Calculations on CsRb₂Au₃As₂ (cesium rubidium gold arsenide) (R3̄m) with DFT-PBEsol (remark: doubtful) yield a static dielectric constant ε0 of 14.
With DFT-PBEsol, we obtain for Mg₃Zn₂CdSe₃Te₃ (Cm) a static dielectric constant ε0 of 9.
Calculations on Li3Sb (Immm) with DFT-r2SCAN (remark: doubtful) yield a static dielectric constant ε0 of 22.
Calculations on Mg₃ZnCd₂Se₃Te₃ (Cm) with DFT-PBEsol (remark: doubtful) yield a static dielectric constant ε0 of 9.
Calculations on Mg₂CdZnO₄ (magnesium cadmium zinc oxide) (Cmmm) with DFT-PBEsol (remark: doubtful) yield a static dielectric constant ε0 of 18.
With DFT-PBEsol, we obtain for actinium oxychloride (P4/nmm) a static dielectric constant ε0 of 14.
Calculations on Na₆H₂Cl₃F (Cm) with DFT-PBEsol yield a static dielectric constant ε0 of 9.
Calculations on KCaAs (potassium calcium arsenide) (P4/nmm) with DFT-PBEsol yield a static dielectric constant ε0 of 15.
Calculations on RbHgTlCl₆ (rubidium mercury thallium chloride) (P312) with DFT-PBEsol yield a static dielectric constant ε0 of 9.
Calculations on Sn₂SiGeN₄ (Cm) with DFT-r2SCAN yield a static dielectric constant ε0 of 25.
Calculations on Al₃InO₄ (aluminum indium oxide) (Amm2) with DFT-PBEsol yield a static dielectric constant ε0 of 9.